## YScGa$_2$O$_6$ (R3)
MACE-MPA-0 (machine-learned potential) results
Hill-averaged shear modulus G$_H$: 66.43 GPa
E$_{VRH}$: 175.3 GPa
largest normal-mode wavenumber at the simulation cell's Brillouin-zone center: 635.4 cm⁻¹
ΔE$_{mix}$ vs. R32 YGaO$_3$ and R32 ScGaO$_3$: -8.666 meV atom⁻¹
Poisson's ratio (Voigt–Reuss–Hill average): 0.319
polycrystalline longitudinal sound velocity: 6.897 km s⁻¹

## PbSnTe$_2$, thin (110)-oriented layer, roughly 10 Å in thickness, a {100} face of the cubic parent, outermost tin substituted with germanium
DFT-LDA results
calculated minimum direct band gap: 0.441 eV

## In$_2$GaAl$_2$N$_5$ (Imm2)
GGA-PBEsol results
calculated band gap: 0.97 eV

## altaite (lead monotelluride), (001)-oriented surface, d$_{slab}$ = 16.1 Å
DFT-LDA results
calculated minimum direct band gap: 0.701 eV
lab value: bulk PbTe (rocksalt, Fm-3m): smallest direct gap 0.32 eV (300 K, direct)

## SrCaZnN$_2$ (Cmcm)
optB88-vdW results
remark: doubtful
harmonic average of the effective mass of holes over crystal directions: 0.834 m₀

## Pb$_5$S$_4$Se (C2/m), (100)-oriented surface, d$_{slab}$ = 6.2 Å
GGA-PBE results
electron affinity: 3.94 eV

## MgHg$_2$STe$_2$ (P3m1), (11$\bar{2}$0)-oriented surface, d$_{slab}$ = 6.7 Å
HSE results
calculated band gap: 1.84 eV

## diamond cubic elemental silicon, (001)-oriented surface, 5.4 Å layer with hydrogen surface passivation
PET-MAD-S 1.6 (machine-learned potential) results
surface energy referenced to the bulk and molecular H$_2$: 0.606 J m-2

## NiCu$_3$ (Cmmm)
GGA-PBEsol results
unit-cell parameter a: 5.016 Å
cell parameter along the b axis: 7.011 Å
c-axis lattice parameter: 2.512 Å

## CaCo$_2$As$_2$ (I4/mmm), (101)-oriented surface, d$_{slab}$ = 7.5 Å
GGA-PBE results
specific surface energy: 0.95 J m-2

## YMnAs$_2$ (P4/nmm), (100)-oriented surface, d$_{slab}$ = 3.9 Å
GGA-PBE results
specific surface energy: 1.10 J m-2

## Hf$_3$SSe$_2$Te$_3$, neutral Se antisite on the Te site (site 3 of 3) in a sheet, 27-atom host supercell, chemical potentials taken from the elemental phases
MACE-MPA-0 (machine-learned potential) results
energy of formation: -0.68 eV

## cubic perovskite strontium tin oxide
PET-OMat-S (machine-learned potential) results
Hill-averaged shear modulus G$_H$: 86.65 GPa
E$_{VRH}$: 216.0 GPa
C$_{11}$: 273.9 GPa
C$_{12}$: 76.17 GPa
C$_{44}$: 79.33 GPa
Poisson's ratio (Voigt–Reuss–Hill average): 0.247

## GeBiSbTeSe3, sheet
PW91 results
remark: doubtful: it includes the strain energy of another functional's geometry
mixing energy relative to isostructural GeBiSbTe$_4$ and GeBiSbSe$_4$ sheets: 8.724 meV atom⁻¹

## Ti (Fm-3m), (110) surface, 17.2 Å film
GGA-PBE results
remark: doubtful: it includes the strain energy of another functional's geometry
specific surface energy: 2.07 J m-2
lab value: Ti (phase not stated): mean surface energy 1.69 J/m² (at the melting point)

## Ga$_4$SbAs$_3$ (P$\bar{4}$3m)
PET-MAD-S 1.6 (machine-learned potential) results
volume per atom: 24.3 Å³/atom